{"formula": "CaMgGeO4", "sg": "Pnma", "xc": "r2SCAN+rVV10", "net spin moment [Bohr magnetons per atom]": 0.00}
{"formula": "TaAg3Te2Se2", "sg": "Cmm2", "xc": "r2SCAN+rVV10", "net spin moment [Bohr magnetons per atom]": 0.00}
{"formula": "Co2FeMn", "sg": "Fm-3m", "xc": "r2SCAN", "net spin moment [Bohr magnetons per atom]": 2.28}
{"formula": "TaAgCs2Te4", "sg": "Fddd", "xc": "r2SCAN+rVV10", "net spin moment [Bohr magnetons per atom]": 0.00}
{"formula": "orthorhombic Bi2SiO5", "sg": "Cmc2_1", "xc": "r2SCANh", "net spin moment [Bohr magnetons per atom]": 0.00}
{"formula": "Pd4Pr2P3", "sg": "I-4m2", "xc": "r2SCAN", "remark": "4f moments left out", "net spin moment [Bohr magnetons per atom]": 0.00}
{"formula": "LaCN2Cl", "sg": "P2_1/m", "xc": "r2SCAN", "net spin moment [Bohr magnetons per atom]": 0.00}
{"formula": "PbHf2C MAX phase", "xc": "r2SCAN+rVV10", "net spin moment [Bohr magnetons per atom]": 0.00}
{"formula": "Zn3Al2Te6", "sg": "C2", "xc": "HSEsol", "net spin moment [Bohr magnetons per atom]": 0.00}
{"formula": "AgGd2KS4", "sg": "Cmcm", "xc": "r2SCAN", "net spin moment [Bohr magnetons per atom]": 0.00}
{"formula": "α-HgS", "xc": "HSE06+D3", "net spin moment [Bohr magnetons per atom]": 0.00}
{"formula": "Tl4Na8K", "sg": "I4/mmm", "xc": "r2SCAN", "net spin moment [Bohr magnetons per atom]": 0.00}
{"formula": "AuNa2KO2", "sg": "Pnnm", "xc": "r2SCAN", "net spin moment [Bohr magnetons per atom]": 0.00}
{"formula": "CaBi4O9", "sg": "Cmc21", "xc": "r2SCAN+rVV10", "net spin moment [Bohr magnetons per atom]": 0.00}
{"formula": "In2MgGeN4", "sg": "I-42m", "xc": "HSE06", "net spin moment [Bohr magnetons per atom]": 0.00}
{"formula": "CrHg3O6", "sg": "P-1", "xc": "r2SCAN+rVV10", "net spin moment [Bohr magnetons per atom]": 0.00}
{"formula": "GeSe2", "sg": "Fdd2", "xc": "r2SCAN", "net spin moment [Bohr magnetons per atom]": 0.00}
{"formula": "Ni3Ba2N2", "sg": "Aea2", "xc": "r2SCAN", "remark": "the magnetic order is undecided", "net spin moment [Bohr magnetons per atom]": 0.17}
{"formula": "CuBSeS", "sg": "Cc", "xc": "r2SCAN", "net spin moment [Bohr magnetons per atom]": 0.00}
{"formula": "ScLaS3", "sg": "Pnma", "xc": "r2SCAN", "net spin moment [Bohr magnetons per atom]": 0.00}
{"formula": "antiperovskite Ca3SbN", "xc": "HSE06", "net spin moment [Bohr magnetons per atom]": 0.00}
{"formula": "tetradymite-type Sb2Te2Se", "xc": "optB88-vdW", "net spin moment [Bohr magnetons per atom]": 0.00}
{"formula": "PtPd5Ba4P6", "sg": "Immm", "xc": "r2SCAN", "net spin moment [Bohr magnetons per atom]": 0.00}
{"formula": "RhTe6Cl3", "sg": "R-3c", "xc": "HSE06+D3", "net spin moment [Bohr magnetons per atom]": 0.00}
{"formula": "In2BaO4", "sg": "P6_3", "xc": "r2SCANh", "net spin moment [Bohr magnetons per atom]": 0.00}
{"formula": "SnNbHf2", "sg": "Cmcm", "xc": "r2SCAN", "net spin moment [Bohr magnetons per atom]": 0.00}
{"formula": "AlFe3Y2", "sg": "R-3m", "xc": "r2SCAN", "net spin moment [Bohr magnetons per atom]": 0.00}
{"formula": "Sc4BS3", "sg": "Cmmm", "xc": "r2SCAN", "net spin moment [Bohr magnetons per atom]": 0.00}
{"formula": "V8MgO20", "sg": "Pm", "xc": "r2SCAN+rVV10", "remark": "the magnetic order is undecided", "net spin moment [Bohr magnetons per atom]": 0.07}
{"formula": "V6SnO12", "sg": "R-3", "xc": "r2SCAN+U", "remark": "the magnetic order is undecided", "net spin moment [Bohr magnetons per atom]": 0.53}
{"formula": "La7Ir5", "sg": "C2/m", "xc": "optB86b-vdW", "net spin moment [Bohr magnetons per atom]": 0.00}
{"formula": "Gd4AsSe3", "sg": "I4/mmm", "xc": "r2SCAN", "net spin moment [Bohr magnetons per atom]": 0.00}